La2SeSHF (#156), m/n superlattice, m = 1, n = 1 by DFT-PBEsol → formation energy per atom -2.34 eV per atom
Sr2PbS3 (P-3m1) by DFT-HSE06 (remark: doubtful: it includes the strain energy of another functional's geometry) → formation energy per atom -1.71 eV per atom
CaMg2AsP (P-3m1), 2 + 2 superlattice by DFT-r2SCAN → formation energy per atom -1.14 eV per atom
ScNiCuZn (F-43m) by DFT-PBEsol → formation energy per atom -0.33 eV per atom
Na3LuF6 (R3) by DFT-PBEsol → formation energy per atom -3.25 eV per atom
Hf3Nb3Au2 (R32) by r2SCAN+rVV10 → formation energy per atom -0.28 eV per atom
Ag3PS2Te2 (C2) by r2SCAN+SOC (remark: doubtful: it includes the strain energy of another functional's geometry) → formation energy per atom -0.12 eV per atom
Pt3W (#123) by DFT-HSE06 (remark: doubtful: it includes the strain energy of another functional's geometry) → formation energy per atom -0.27 eV per atom